DFT results

Cs2Cu2TiSe4 in P42/mcm, -3% biaxial strain in the (001) plane / GGA-PBEsol / calculated energy band gap: 1.14 eV
GeN4Si2 in No. 6 / PBEsol0 / calculated energy band gap: 5.74 eV
CdPtSeTe in No. 123, lattice fixed to that of PtGeSeTe / r²SCAN / DOS near EF (about ±0.2 eV): 0.313 states/eV per atom
ordered ZrGe0.5Si0.5O4 in No. 115, +3% biaxial strain in (100), no Poisson relaxation / rigid-ion Morse (force field) / energy difference ΔE with respect to the unstrained lattice: 30.09 meV atom⁻¹ / average in-plane normal stress (+ tensile, − compressive): 5.943 GPa
ordered Ge0.125Si0.875 in No. 6 / r²SCAN / calculated energy band gap: 0.51 eV
MgTe in No. 186 / GGA-PBE / cell volume per atom: 34.5 Å^3/atom
PdPtSi in No. 189 / LDA / mass per unit volume: 13.13 g/cc / mean nearest-neighbour distance: 2.420 angstrom / lattice parameter a: 6.374 angstrom / c: 3.555 angstrom / average distance from the Pt site to its 4 nearest neighbors: 2.413 angstrom
YScO3 in R-3c / r²SCAN / electron effective mass: 0.72 m₀
BiTe4V in No. 10 / PBE+D3(BJ) / DOS near EF (about ±0.2 eV): 0.609 states/eV per atom / spin polarisation in the vicinity of the Fermi level: 33.46 % / largest single-site spin moment (m_max): 1.143 Bohr magnetons
ordered Cs0.5Na0.5O4I in No. 166 / GGA-PBEsol (remark: without LO-TO splitting) / highest Γ-point phonon frequency: 840 cm^-1
InN3ScY in No. 164, P-3m1 configuration, 33% heteroatomic pairs / GGA-PBEsol / cell volume per atom: 12.6 Å^3/atom
Ga2AlN3 in P3m1, +2.25% shear strain between [1-100] and [0001] / WC / electron effective mass: 0.19 m₀
O7ScSi2Y in No. 5 / GGA-PBEsol (remark: doubtful) / direction-averaged hole mass mh (harmonic mean): 2.328 m₀
cubic Rb2S / GGA-PBE (remark: without LO-TO splitting) / highest Γ-point phonon frequency: 136 cm^-1
Se2TaTe2W in No. 156, at p = 4 GPa / rev-vdW-DF2 / lattice parameter a: 3.435 angstrom / c: 12.90 angstrom / mass per unit volume: 9.797 g/cc / mean nearest-neighbour distance: 2.625 angstrom / shortest bond length from Se to its first coordination sphere: 2.553 angstrom / largest Se–ligand distance in the first coordination shell: 2.576 angstrom
Ga2NSb in No. 156 / GGA-PBEsol / ΔHf: -0.12 eV/atom
CSnTi2 MAX phase in No. 194, biaxial ε∥ = -0.8%, (0001) plane / GGA-PBEsol / DOS near EF (about ±0.2 eV): 0.459 states/eV per atom / energy difference ΔE with respect to the unstrained lattice: 1.968 meV atom⁻¹ / average in-plane normal stress (+ tensile, − compressive): -2.671 GPa
Pb2YNbO6 in Fm-3m / PBE+rVV10L (remark: doubtful) / direction-averaged hole mass mh (harmonic mean): 1.667 m₀
SrCaHf2O6 in Pmm2 / MACE-MPA-0 (machine-learned potential) / cell volume per atom: 14.1 Å^3/atom
ordered Sn0.5Ge0.5S0.25Se0.75 in No. 6, +2.4% uniaxial deformation along [100], cell otherwise fixed / rev-vdW-DF2 / energy difference ΔE with respect to the unstrained lattice: 1.383 meV atom⁻¹ / uniaxial stress (tension positive): 0.837 GPa
ordered MoS0.5Se1.5 in No. 31, biaxial ε∥ = -0.8%, (001) plane / r2SCAN+D3(BJ) / calculated energy band gap: 0.97 eV
Hf2O8SiZr in No. 160 / SevenNet-0 (machine-learned potential) / cell volume per atom: 10.3 Å^3/atom
GeO2 in No. 92, at p = 6 GPa / LDA / relative enthalpy ΔH vs. the P6222 polymorph: -193.5 meV atom⁻¹
HfS2Se2Sn in No. 156 / GW (G₀W₀@PBE) / calculated minimum vertical band gap: 1.963 eV